Simulation summary

FeIr₂Pt, (100) surface slab, film thickness ~8 Å
functional: MS-B86bl
work function Φ: 5.14 eV

cubic TiCu₂Al (Fm-3m, No. 225), As incorporated on the Al sublattice (AsAl), substituted fraction x = 1/8
functional: DFT-LDA
remark: doubtful: it includes the strain energy of another functional's geometry
energy of substitution: 1.39 eV

MgZrTa2O8 (P2), P substituting for O (site 2 of 4), 1 in 16
functional: optB88-vdW
net μ_spin per cell: 1 Bohr magnetons
highest spin moment of any atom: 0.482 Bohr magnetons

tetragonal Sc₅ZrIn₄ (P4/mmm, No. 123), neutral In-on-Zr antisite defect (InZr), periodic cell with 40 atoms
functional: GGA-PBEsol
density of electronic states g(E) within roughly 0.4 eV on either side of the Fermi level: 0.903 states/eV per atom

monoclinic Zr₃Ta₂C₅ (C2/m, No. 12)
functional: GGA-PBEsol
density of electronic states g(E) within roughly 0.2 eV on either side of the Fermi level: 0.245 states/eV per atom
VRH shear modulus G: 202.4 GPa
Young's modulus E in the Hill approximation: 488.9 GPa
Hill-averaged Poisson ratio: 0.208
v_L (polycrystal): 7.523 km s⁻¹
transverse sound velocity v_t of the polycrystalline aggregate: 4.570 km s⁻¹

(100)-oriented tetragonal AgCuIn₂Te₄ surface (I-42m, No. 121), 12.6 Å slab
functional: DFT-LDA
remark: doubtful: it includes the strain energy of another functional's geometry
γ_surf: 0.85 J/m2

La3NiAl5 (P-62m)
functional: PET-OMat-S (machine-learned potential)
bulk elastic modulus: 62 GPa

(110)-oriented monoclinic BiTeS surface (C2/m, No. 12), 16.4 Å slab
functional: DFT-LDA
computed energy band gap: 0.00 eV

MnCo3Al4 (P4/mmm)
functional: PET-OMat-S (machine-learned potential)
remark: without LO-TO splitting
highest-frequency Γ mode without LO–TO splitting: 390 cm⁻¹

Mg2NbIn (P4/mmm), Cd substituting for In, 1 in 8
functional: HSE
energy of substitution: 0.48 eV

tetragonal Pd₄CuGaAs (P4/mmm, No. 123)
functional: r2SCAN+D3(BJ)-ATM
density of electronic states g(E) within roughly 0.4 eV on either side of the Fermi level: 0.403 states/eV per atom

trigonal SnP₂O₆F₂ (P-3, No. 147), atomically thin sheet, number of layers: 2
functional: HSEsol
ionization energy: 9.95 eV

LaYS3 (P21/m), (010) surface, 11.9 Å film
functional: GGA-PBEsol
electron affinity χ: 3.88 eV

trigonal NbW₃S₆Te₂ (P3m1, No. 156)
functional: rVV10
density of electronic states g(E) within roughly 0.4 eV on either side of the Fermi level: 0.300 states/eV per atom

cubic Ba₂LaRhO₆ (Fm-3m, No. 225)
functional: GGA-PBEsol
lowest zone-centre optic mode frequency (negative when imaginary): -94.68 cm⁻¹

ferroelectric lithium tantalate
functional: r2SCAN+D3(BJ)
computed largest energy gap near the Fermi level: 4.400 eV
computed energy gap between occupied and unoccupied states: 4.400 eV
experimental value: band gap 4.7 eV

monoclinic AuCu₆Sn₅ (Pm, No. 6), neutral Sn-on-Cu antisite defect (SnCu) (next to 1 Au, 2 Cu and 5 Sn), periodic cell with 24 atoms
functional: r²SCAN
density of electronic states g(E) within roughly 0.4 eV on either side of the Fermi level: 0.322 states/eV per atom

cubic ZrIr₇ (Fm-3m, No. 225), neutral interstitial H atom (Hᵢ), periodic cell with 32 atoms
functional: GGA-PBEsol
density of electronic states g(E) within roughly 0.4 eV on either side of the Fermi level: 0.705 states/eV per atom

NbWS₂Te₂, P incorporated on the S sublattice (PS) (next to 2 Nb and 1 W) in a sheet, substituted fraction x = 1/12
functional: HSE
remark: doubtful: the cells may differ in a second way, such as a distortion that only some of them made, so their differences needn't come from the stated change
energy of substitution: 1.39 eV

Sn2HfSiO6 (R3), neutral Hf vacancy, 40-atom cell
functional: rVV10
average nearest-neighbor outward relaxation at the defect site: -0.020 angstrom
greatest distance moved by any host atom: 0.223 angstrom

TaNiGe (P-62m), neutral Ni vacancy, 27-atom cell
functional: r²SCAN
average nearest-neighbor outward relaxation at the defect site: -0.045 angstrom
greatest distance moved by any host atom: 0.355 angstrom

monoclinic Li₄Sr₄AsP₃ (Pm, No. 6)
functional: mTASK
CBM effective mass: 0.54 m_e

(001)-oriented tetragonal Mg₂PdSn₂ surface (I4₁/amd, No. 141), 19.6 Å slab
functional: HSE
computed energy band gap: 0.00 eV

Ru2Pt2NiAl5 (P4/mmm), neutral Al-on-Pt antisite, 40-atom cell
functional: PBEsol+DMFT
largest lasting magnetic moment of any d shell in the paramagnetic regime: 0.090 Bohr magnetons
max. d-shell μ_inst: 1.375 Bohr magnetons

(010)-oriented monoclinic ZrTiN surface (C2/m, No. 12), 7.9 Å slab
functional: r²SCAN
work function Φ: 3.11 eV

tetragonal CaMgAu₂ (P4/mmm, No. 123), neutral Mg monovacancy (VMg), periodic cell with 32 atoms
functional: r²SCAN
density of electronic states g(E) within roughly 0.4 eV on either side of the Fermi level: 0.386 states/eV per atom

monoclinic VIr₂Te₆ (C2/m, No. 12)
functional: HSE
total magnetic moment per atom: 0.26 μ_B/atom

CaPd2InGa, (100) film, about 9 Å thick (on the ordered crystal's own axes), with Si for the outermost Ga
functional: HSE12
computed energy band gap: 0.00 eV

ZrTiMoPd (F-43m), (110) surface, 4.5 Å film
functional: r2SCAN+SOC
remark: doubtful: it includes the strain energy of another functional's geometry
γ_surf: 1.93 J/m2

hexagonal TiPdIn (P6₃/mmc, No. 194)
functional: GGA-PBEsol
density of electronic states g(E) within roughly 0.4 eV on either side of the Fermi level: 0.740 states/eV per atom

trigonal Mn₂NiO₈ (P-3, No. 147), atomically thin sheet, number of layers: 2
functional: r2SCAN+rVV10
ionization energy: 8.12 eV

orthorhombic Au₂Sn₂Sb (Cmc2₁, No. 36)
functional: GGA-PBEsol
mean atomic volume: 26.3 A^3/atom